crystal  symmetry  case  measured  theory  remark  result
Zn₂K₃RbAs₂H₂  Pm, no. 6  -2.4% [001] uniaxial strain  -  r2SCAN  -  energy relative to the unstrained cell 1.085 meV/atom; uniaxial stress, positive in tension -0.544 GPa
AgPd₂Hf  P4/mmm, no. 123  -  -  r2SCAN  -  formation energy -0.43 eV/atom
Ga₂SbS₄  I4/m, no. 87  +1.6% (001) biaxial strain  -  r2SCAN  doubtful: a missing or small moment may come from starting with too little spin, or none  density of states within about 0.2 eV of the Fermi level 0.680 states/eV per atom
InK₂Br₅  C2, no. 5  -  -  HSE06  -  calculated band gap 3.96 eV
SnS₂ (stannic sulfide)  I-42d, no. 122  -  -  PBEsol  -  highest zone-centre vibration of the computed cell 347.4 cm⁻¹
SrLa  P-6m2  on the lattice of CaLa  -  r2SCAN  -  density of states within about 0.2 eV of the Fermi level 1.577 states/eV per atom; mean Fermi velocity 2.498 10⁵ m/s; Drude plasma energy (mean over directions) 2.934 eV; Drude plasma energy (in the basal plane) 2.763 eV; Drude plasma energy (along c) 3.248 eV; resistivity times mean free path, ρλ (mean over directions) 17.09 10⁻¹⁶ Ω m²
PbCsO₆I  P312, no. 149  at p = 5 GPa  -  SCAN+rVV10  -  volume 17.3 Å³/atom
Cd₃ZnSSe₂Te  Cm, no. 8  -  -  optB88-vdW  doubtful: it includes the strain energy of another functional's geometry  formation energy -0.60 eV/atom
LaSc₂Si₆  P6/mmm, no. 191  -  -  PET-OMat-S (machine-learned potential)  -  lowest optical phonon at the zone centre (negative if imaginary) -69.30 cm⁻¹
NbMnSc₂O₇  Cm, no. 8  -  -  HSE06  -  formation energy -2.98 eV/atom
LaZnCu4  F-43m  -  -  PET-OMat-S (machine-learned potential)  without LO-TO splitting  highest zone-center phonon 247 cm-1
Rh₄ZrMg₃  P4/mmm, no. 123  -  -  r2SCAN  -  formation energy -0.71 eV/atom
Cs6OTe2  Fm-3m  -  -  r2SCAN  -  formation energy -1.26 eV/atom
CsNa2Bi  Pmmn  -  -  HSE06  -  lowest optical phonon at the zone centre (negative if imaginary) 36.64 cm⁻¹
Co₅MoTi₄  P4/mmm, no. 123  -  -  SevenNet-0 (machine-learned potential)  -  formation energy -0.31 eV/atom
ZnHg₂MgTe₄  P-4m2, no. 115  at the lattice parameters of CdHg₂ZnTe₄  -  PET-OMat-S (machine-learned potential)  -  lowest optical phonon at the zone centre (negative if imaginary) 23.88 cm⁻¹
MnCdS₂  Pmm2, no. 25  -  -  PBEsol+SOC  not the ground state  largest spin moment on one atom 4.344 μB; largest orbital moment on one atom, in size 0.003 μB
CuBS2  I-42d  +1% uniaxial strain along [110], other dimensions held  -  r2SCAN  -  lowest optical phonon at the zone centre (negative if imaginary) 101.0 cm⁻¹; mean electronic relative permittivity 7.757; long-wavelength refractive index (mean over directions) 2.785
Ga4N3As  P3m1  -1.5% biaxial strain in the (10-10) plane  -  PBEsol  -  electron-phonon coupling constant λ 0.327; electrons' mean free path at 300 K 13.27 nm
wurtzite CdTe  P63mc  +1% uniaxial strain along [0001]  -  r2SCAN  -  lowest optical phonon at the zone centre (negative if imaginary) 28.99 cm⁻¹
Sn2O3  P21/c  -1.5% biaxial strain in the (001) plane  -  PBEsol  -  static dielectric constant 20.8
Nd3BaN  Pm-3m  -  -  HISS  -  calculated band gap 0.00 eV
InGaZnO₄ (indium gallium zinc oxide)  R3m, no. 160  -1% (11-20) biaxial strain  -  r2SCAN  -  energy relative to the unstrained cell 1.924 meV/atom; mean in-plane stress, positive in tension -2.477 GPa
Zn₄PbSe₅  Imm2, no. 44  -  -  PBEsol  -  electron effective mass 0.67 m_e
AlIn₃N₄  R3m, no. 160  -  -  HSE06  -  density 6.263 g/cm³; mean distance to the nearest neighbour 2.048 Å; lattice constant a 3.413 Å; lattice constant c 33.71 Å; mean distance from the N site to its 4 nearest neighbours 2.098 Å
BaNa₂SiS₄  I-42m, no. 121  -  -  PBEsol  -  hole mass (harmonic mean over directions) 1.234 m_e; shear modulus (Hill average) 10.07 GPa; Young's modulus (Hill average) 27.63 GPa; elastic constant C11 71.34 GPa; elastic constant C12 18.99 GPa
HgMgTe₂  P3m1, no. 156  -  -  WC  -  hole mass (harmonic mean over directions) 0.136 m_e; shear modulus (Hill average) 12.11 GPa; Young's modulus (Hill average) 33.16 GPa; elastic constant C11 61.31 GPa; elastic constant C12 37.30 GPa
A15 PbV₃  -  -  -  BLYP  -  density of states within about 0.2 eV of the Fermi level 1.625 states/eV per atom
MoTa₄Ti  C2/m, no. 12  -  -  r2SCAN+D3(BJ)-ATM+SOC  -  density of states within about 0.2 eV of the Fermi level 1.213 states/eV per atom
fergusonite lutetium orthoniobate  C2/c, no. 15  -  static permittivity 17.4 (ceramic, microwave frequency (GHz))  r2SCAN  -  static dielectric constant 20.0
AlNbO₄ (aluminum orthoniobate)  F-43m, no. 216  -  -  SOGGA  -  energy relative to the C2/m structure 128.7 meV/atom
ReTiSSe₃  P3m1, no. 156  -  -  LDA  -  volume 18.9 Å³/atom